Calculated properties

When an O atom (neighbours Zn at 1.93 Å (which has 5 O), In at 2.13 Å (5 O), In at 2.23 Å (6 O), In at 2.61 Å (6 O)) in amorphous 2:2:1 indium-gallium-zinc oxide (undefected host, quenched structure no. 8, broadening width 1 eV, energies corrected to reproduce the experimental peak in ZnO) is calculated with r2SCAN with a full core hole (remark: such values missed their lab check; a learned potential made the glass), the X-ray absorption peak energy E_p (O K edge, 5th of 5 peaks) is 546.5 eV.
We ran LAK with a full core hole on r2SCAN geometries on an O atom (neighbours Ga at 1.84 Å (which has 4 O), In at 2.12 Å (4 O), In at 2.16 Å (5 O)) in amorphous InGaZnO4 (cooled at 270 K/ps) (defect-free, quenched sample 7, 1 eV broadening, energy scale calibrated to ZnO's measured peak) (remark: such values missed their lab check; a learned potential made the glass) and found that its X-ray absorption peak energy E_p (O K edge, 5th of 5 peaks) is 546.4 eV.
We ran LAK with a full core hole on r2SCAN geometries on an O atom (neighbours Ga at 1.84 Å (which has 4 O), Ga at 1.93 Å (5 O), Zn at 1.97 Å (4 O)) in amorphous Ga-Zn mixed oxide with a molar Ga-to-Zn ratio of 5:1 (undefected host, quenched structure no. 4, broadening width 1 eV, energies corrected to reproduce the experimental peak in ZnO) (remark: such values missed their lab check; a learned potential made the glass) and found that its X-ray absorption peak energy E_p (O K edge, 5th of 5 peaks) is 545.3 eV.
When an O atom (neighbours Zn at 1.90 Å (which has 4 O), Zn at 1.91 Å (4 O), Zn at 1.93 Å (4 O)) in amorphous Ga-Zn mixed oxide with a molar Ga-to-Zn ratio of 1:1 (undefected host, quenched structure no. 6, broadening width 1 eV, energies corrected to reproduce the experimental peak in ZnO) is calculated with r2SCAN with a full core hole (remark: such values missed their lab check; a learned potential made the glass), the X-ray absorption peak energy E_p (O K edge, 5th of 5 peaks) is 546.1 eV.